Calculated properties

Calculations on Mn2Ti3O8 (space group C2/m) with PBEsol, on the structure from r2SCAN+U, of the electrons alone, at long wavelengths yield a PBEsol refractive index of 2.594 and a PBEsol-calculated refractive-index anisotropy Δn of 0.228.

With PBEsol, on the structure from r2SCAN+rVV10, of the electrons alone, at long wavelengths, we obtain for CrO(PO4) (space group P4/n) a PBEsol refractive index of 2.295 and a PBEsol-calculated refractive-index anisotropy Δn of 0.392.